LiCd₂Ge in No. 216 was studied in DFT (r2SCAN), where its density ρ equals 6.482 g cm⁻³.

Within DFT (PBE), Ti₃GeO₈ in No. 71 is found to have a density ρ of 4.551 g cm⁻³, an average nearest-neighbor distance ⟨dNN⟩ of 1.938 Å, a length of lattice vector a of 5.923 Å, a lattice parameter b of 6.508 Å, a lattice constant c of 6.517 Å and a mean bond length between the Ti site and its 6 nearest neighbours of 1.973 Å.

Within DFT (PBEsol), Ta4CN in P312 is found to have a density ρ of 15.61 g cm⁻³, an average nearest-neighbor distance ⟨dNN⟩ of 2.154 Å, a length of lattice vector a of 5.314 Å and a lattice constant c of 9.785 Å.

YCa in No. 221 (-1% uniaxial strain along [110]) was studied in DFT (PBE), where its density ρ equals 3.009 g cm⁻³, its average nearest-neighbor distance ⟨dNN⟩ equals 3.583 Å, its shortest bond length from Ca to its first coordination sphere equals 3.583 Å, its d_max from Ca to its first coordination shell equals 3.596 Å and its mean transverse normal strain equals 0.363 %.

Within DFT (PBEsol), SnAgAl₃ in No. 8 is found to have a density ρ of 5.498 g cm⁻³, an average nearest-neighbor distance ⟨dNN⟩ of 2.808 Å, a length of lattice vector a of 5.244 Å, a lattice parameter b of 3.046 Å, a lattice constant c of 11.68 Å and an angle β between the conventional lattice vectors a and c of 95.33 °.

Within DFT (PBEsol), Nb₂O₅ in No. 25 is found to have a density ρ of 5.157 g cm⁻³, an average nearest-neighbor distance ⟨dNN⟩ of 1.907 Å, a length of lattice vector a of 3.795 Å, a lattice parameter b of 7.301 Å, a lattice constant c of 6.178 Å and a d_avg (Nb site to first-shell neighbours) of 1.991 Å. When Nb2O5 (phase not stated) is measured, the density is 4.6 g/cm³ (given as specific gravity).

Within PBE+D3(BJ), GaHgO₂ in No. 99 is found to have a density ρ of 8.473 g cm⁻³, an average nearest-neighbor distance ⟨dNN⟩ of 2.067 Å, a length of lattice vector a of 3.785 Å, a lattice constant c of 4.136 Å and a mean bond length between the Hg site and its 4 nearest neighbours of 2.497 Å.

Ga₃InO₆ in No. 146 was studied in DFT (PBE), where its density ρ equals 6.435 g cm⁻³, its average nearest-neighbor distance ⟨dNN⟩ equals 1.978 Å, its length of lattice vector a equals 5.197 Å, its lattice constant c equals 13.90 Å and its mean bond length between the Ga site and its 6 nearest neighbours equals 2.044 Å.

Within DFT (r2SCAN), TiZrPb₂O₆ in No. 123 is found to have a density ρ of 8.066 g cm⁻³, an average nearest-neighbor distance ⟨dNN⟩ of 2.149 Å, a length of lattice vector a of 4.072 Å, a lattice constant c of 8.062 Å and a mean bond length between the Pb site and its 12 nearest neighbours of 2.871 Å.

Within DFT (PBE), FeSbO₄ in No. 22 is found to have a density ρ of 5.220 g cm⁻³, an average nearest-neighbor distance ⟨dNN⟩ of 2.002 Å, a length of lattice vector a of 5.530 Å, a lattice parameter b of 5.532 Å, a lattice constant c of 10.05 Å and a mean bond length between the Sb site and its 6 nearest neighbours of 1.999 Å. Experiment gives FeSbO4 (rutile, P42/mnm) a density of 6 g/cm³ (powder).

KAsF₆ in No. 148 was studied in DFT (PBE), where its density ρ equals 2.682 g cm⁻³, its average nearest-neighbor distance ⟨dNN⟩ equals 1.896 Å, its lattice constant c equals 15.44 Å and its mean bond length between the K site and its 6 nearest neighbours equals 2.737 Å.

Within DFT (PBEsol), fluorite-type SnO₂ is found to have a density ρ of 7.592 g cm⁻³, an average nearest-neighbor distance ⟨dNN⟩ of 2.204 Å, a length of lattice vector a of 5.090 Å and a mean bond length between the Sn site and its 8 nearest neighbours of 2.204 Å. In experiments on SnO2 (P42/mnm), the density is 6.95 g/cm³ (298 K).

Mg₄GeHfO₈ in No. 156 was studied in DFT (PBEsol), where its density ρ equals 4.886 g cm⁻³, its average nearest-neighbor distance ⟨dNN⟩ equals 1.901 Å, its length of lattice vector a equals 6.035 Å, its lattice constant c equals 5.132 Å and its mean bond length between the Hf site and its 4 nearest neighbours equals 1.944 Å.

SnSi₃C₄ in No. 160 was studied in DFT (PBEsol), where its density ρ equals 4.156 g cm⁻³, its average nearest-neighbor distance ⟨dNN⟩ equals 1.859 Å, its length of lattice vector a equals 2.982 Å, its lattice constant c equals 39.07 Å and its mean bond length between the Sn site and its 4 nearest neighbours equals 2.119 Å.

CsCl-type CsBr in No. 221 was studied in DFT (PBE), where its density ρ equals 4.183 g cm⁻³, its average nearest-neighbor distance ⟨dNN⟩ equals 3.800 Å, its length of lattice vector a equals 4.388 Å and its mean bond length between the Br site and its 8 nearest neighbours equals 3.800 Å. As measured, it has a density of 4.44 g/cm³ (Tl-activated scintillator) and a = 4.296 Å (CsCl type).

Within DFT (PBE), Nb in Im-3m is found to have a density ρ of 8.523 g cm⁻³, an average nearest-neighbor distance ⟨dNN⟩ of 2.865 Å, a length of lattice vector a of 3.308 Å and a mean bond length between the Nb site and its 8 nearest neighbours of 2.865 Å. As measured, it has a density of 8.6 g/cm³ (fibre) and a = 3.301 Å (bcc, 298 K).

Within DFT (PBEsol), Ni5Ge2Si3 in C2/m is found to have a density ρ of 6.975 g cm⁻³, an average nearest-neighbor distance ⟨dNN⟩ of 2.335 Å, a length of lattice vector a of 14.42 Å, a lattice parameter b of 3.733 Å, a lattice constant c of 4.657 Å and an angle β between the conventional lattice vectors a and c of 96.81 °.

Within DFT (r2SCAN), NbBiPb₂O₆ in No. 87 is found to have a density ρ of 9.005 g cm⁻³, an average nearest-neighbor distance ⟨dNN⟩ of 2.151 Å, a length of lattice vector a of 5.899 Å, a lattice constant c of 8.608 Å and a mean bond length between the Pb site and its 8 nearest neighbours of 2.788 Å.

Within DFT (PBEsol), Al3TaO7 in C2221 is found to have a density ρ of 5.632 g cm⁻³, an average nearest-neighbor distance ⟨dNN⟩ of 1.877 Å, a length of lattice vector a of 7.260 Å, a lattice parameter b of 9.505 Å, a lattice constant c of 6.390 Å and a d_avg (Al site to first-shell neighbours) of 2.100 Å.

Within DFT (PBE), Heusler Ni2MnSn in Fm-3m is found to have a density ρ of 8.690 g cm⁻³, an average nearest-neighbor distance ⟨dNN⟩ of 2.624 Å, a length of lattice vector a of 6.059 Å and a mean bond length between the Sn site and its 8 nearest neighbours of 2.624 Å. When it is measured, a = 6.046 Å (L2_1 Heusler austenite).

Sb₂GaN₃ in No. 8 was studied in DFT (PBEsol), where its density ρ equals 6.040 g cm⁻³, its average nearest-neighbor distance ⟨dNN⟩ equals 1.988 Å, its length of lattice vector a equals 15.21 Å, its lattice parameter b equals 3.263 Å, its lattice constant c equals 8.476 Å and its angle β between the conventional lattice vectors a and c equals 111.8 °.

GaAl₅N₆ in No. 156 was studied in DFT (r2SCAN), where its density ρ equals 3.782 g cm⁻³, its average nearest-neighbor distance ⟨dNN⟩ equals 1.896 Å, its length of lattice vector a equals 3.118 Å, its lattice constant c equals 15.05 Å and its mean bond length between the Al site and its 4 nearest neighbours equals 1.894 Å.

Pd₂Ge in No. 194 was studied in DFT (PBEsol), where its density ρ equals 10.81 g cm⁻³, its average nearest-neighbor distance ⟨dNN⟩ equals 2.570 Å, its length of lattice vector a equals 4.261 Å, its lattice constant c equals 5.578 Å and its d_avg (Pd site to first-shell neighbours) equals 2.758 Å. In the lab, Pd2Ge (Fe2P type, P-62m) shows a density of 10.69 g/cm³ (X-ray density).

NiCo₂Fe in No. 123 was studied in DFT (PBE), where its density ρ equals 8.707 g cm⁻³, its average nearest-neighbor distance ⟨dNN⟩ equals 2.495 Å, its length of lattice vector a equals 3.528 Å, its lattice constant c equals 3.560 Å and its mean bond length between the Co site and its 12 nearest neighbours equals 2.502 Å.

Within DFT (r2SCAN), Ti₃PbBa₂O₉ in No. 164 is found to have a density ρ of 6.783 g cm⁻³, an average nearest-neighbor distance ⟨dNN⟩ of 2.149 Å, a length of lattice vector a of 5.621 Å, a lattice constant c of 6.883 Å and a mean bond length between the Pb site and its 12 nearest neighbours of 2.805 Å.

WSi₂ in No. 70 was studied in DFT (PBE), where its density ρ equals 8.400 g cm⁻³, its average nearest-neighbor distance ⟨dNN⟩ equals 2.491 Å, its length of lattice vector a equals 4.952 Å, its lattice parameter b equals 9.054 Å, its lattice constant c equals 16.93 Å and its smallest separation between any tungsten atom and another atom equals 2.542 Å. As measured, WSi2 (I4/mmm) has a density of 9.86 g/cm³.

RbLiTaNbO6 in R3m was studied in DFT (PBEsol), where its density ρ equals 6.007 g cm⁻³, its average nearest-neighbor distance ⟨dNN⟩ equals 2.011 Å, its length of lattice vector a equals 5.617 Å, its lattice constant c equals 14.03 Å and its mean bond length between the Rb site and its 12 nearest neighbours equals 2.830 Å.

Co₃MnLi₄O₈ in No. 166 was studied in DFT (PBE), where its density ρ equals 4.828 g cm⁻³, its average nearest-neighbor distance ⟨dNN⟩ equals 1.986 Å, its length of lattice vector a equals 5.722 Å, its lattice constant c equals 14.10 Å and its smallest separation between any cobalt atom and another atom equals 1.946 Å.

Within DFT (PBEsol), MoCrMg₂O₈ in No. 38 is found to have a density ρ of 3.570 g cm⁻³, an average nearest-neighbor distance ⟨dNN⟩ of 1.757 Å, a length of lattice vector a of 6.349 Å, a lattice parameter b of 5.623 Å, a lattice constant c of 8.457 Å and a mean bond length between the Mo site and its 4 nearest neighbours of 1.768 Å.

Zn₃Au in No. 221 was studied in DFT (PBEsol), where its density ρ equals 11.16 g cm⁻³, its average nearest-neighbor distance ⟨dNN⟩ equals 2.745 Å, its length of lattice vector a equals 3.882 Å and its mean bond length between the Zn site and its 12 nearest neighbours equals 2.745 Å.

Within DFT (PBE), ZnGeN₂ in No. 160 is found to have a density ρ of 5.753 g cm⁻³, an average nearest-neighbor distance ⟨dNN⟩ of 1.892 Å, a length of lattice vector a of 3.224 Å, a lattice constant c of 15.97 Å and a d_avg (Ge site to first-shell neighbours) of 1.794 Å.

Lu₄S₅O in No. 8 was studied in DFT (PBE), where its density ρ equals 6.918 g cm⁻³, its average nearest-neighbor distance ⟨dNN⟩ equals 2.493 Å, its length of lattice vector a equals 16.46 Å, its lattice parameter b equals 3.889 Å, its lattice constant c equals 7.161 Å and its angle β between the conventional lattice vectors a and c equals 113.4 °.